compound; symmetry; system; theory; remark; result; measured
Sc6AlIn3N10; Pm; -; PBEsol; -; E_f -1.29 eV/atom; -
MgZrInC; P-6m2; neutral Mg-on-In antisite (next to 6 In and 6 Zr), 32-atom cell; r²SCAN; -; "avg. 1NN radial relaxation around the defect (+ outward, − inward) 0.013 angstrom; maximum host-atom displacement 0.033 angstrom"; -
Cr2I3Br3; -; sheet; LDA; -; computed band gap 1.22 eV; -
Pd3Ni4Ge4Si; Fmm2; Co replacing Pd (site 1 of 2), 1/6 substitution; r²SCAN; -; "a 7.406 angstrom; b-axis length 7.407 angstrom; c 11.82 angstrom; mean dopant–neighbour distance over the 9 closest atoms 2.632 angstrom; change in average atomic volume -1.650 %"; -
NbTiO4; I-4m2; -; revPBE; -; "density of states within about 0.2 eV of the Fermi energy 0.572 states/eV per atom; spin polarization near the Fermi level 77.65 %; maximum spin magnetic moment on a single atom 0.486 μB"; -
Ta6C5Si; C2/m; (100) surface, 14.6 Å film; r2SCAN+D3(BJ)-ATM; doubtful: it includes the strain energy of another functional's geometry; E_surf 3.54 J m⁻²; -
TaFe2; Fd-3m; Nb substituting for Ta, 1 in 8; PBEsol; -; "density of states within about 0.4 eV of the Fermi energy 1.252 states/eV per atom; spin polarization near the Fermi level -11.44 %; net μ_spin per cell 18.82 μB; maximum spin magnetic moment on a single atom 1.324 μB"; -
tetragonal PTO; -; neutral Ti vacancy, 30 atoms/cell; PBEsol; doubtful; "avg. 1NN radial relaxation around the defect (+ outward, − inward) 0.328 angstrom; maximum host-atom displacement 1.278 angstrom"; -
hcp Au; P63/mmc; (0001) surface, 7.3 Å film; LDA; doubtful: it includes the strain energy of another functional's geometry; E_surf 1.63 J m⁻²; Au (fcc, Fm-3m): mean surface energy 1.4 J/m² (solid surface tension)
PtNi3Si4; Pm; neutral Ni vacancy (site 3 of 3), 32-atom supercell, referenced to the pure elements; PBE; -; energy of formation 1.80 eV; -
GdO (gadolinium monoxide); F-43m; -; PBEsol; -; "density of states within about 0.4 eV of the Fermi energy 1.881 states/eV per atom; spin polarization near the Fermi level -63.64 %; maximum spin magnetic moment on a single atom 6.796 μB"; -
FeCo2Zn; P4/mmm; -; PBE; -; magnetic moment 1.26 μB per atom; -